DFT results

VTcBr2Cl4 (C2/m) by r2SCAN+U+rVV10 → theoretical direct band gap 0.51 eV
Hf2Ni (Pnma) by r2SCAN → modulus of rigidity 48 GPa, tensile modulus 130 GPa
ordered Cd0.5Zn0.5S (#122) by r2SCANh → heat of formation -0.93 eV atom⁻¹
GdRu (#221) by r2SCAN → ρ 10.78 g/cm³, atomisation energy per atom 5.37 eV atom⁻¹, total density of states (TDOS) at E_F 0.62 per eV per atom
CsTlTe2 (#140) by r2SCAN+rVV10 → bulk modulus 18 GPa
Rh3PdSi4 (#146), no spin by r2SCAN → modulus of rigidity 81 GPa, tensile modulus 217 GPa
Ti4CoNi (#123) by r2SCAN → heat of formation -0.27 eV atom⁻¹
Tl2TeI6 (P21/c) by r2SCAN+rVV10 → ρ 5.97 g/cm³, E_compound − E_competing phases -32 meV/atom, atomisation energy per atom 2.20 eV atom⁻¹